Simulation summary

Crystal, Symmetry, System, Theory, Remark, Result
bixbyite indium oxide, -, "substitutional S impurity at the O site, charge +1, spin 1/2, about C1 symmetry, nucleus: In with 6 O at 2.16 to 2.23 Å, 3.5 Å from the atom with the most spin", DD-PBE0 on HSE06 geometries, this charge is never the stable one, ¹¹⁵In nuclear quadrupole coupling constant 165 MHz; ∫(ρ↑ − ρ↓) dV over the atom's Voronoi cell -0.004 electrons
InGaZnO4, P2/m, "Sn on Ga's site next to a vacancy of Zn, Ga and Zn ordered in rows, charge 0, spin 1/2, about C1 symmetry, nucleus: In with 6 O at 2.13 to 2.22 Å, 2.22 Å from the atom with the most spin, the higher in isotropic coupling's size of 2 such", HSE06, this charge is never the stable one, ¹¹⁵In nuclear quadrupole coupling constant 195 MHz; EFG asymmetry parameter η 0.64; ∫(ρ↑ − ρ↓) dV over the atom's Voronoi cell -0.006 electrons; local s-channel spin population (PAW-sphere projection) -0.007 electrons; p-orbital spin population in the atom's PAW sphere -0.006 electrons; integrated d spin density inside the atomic PAW sphere 0.004 electrons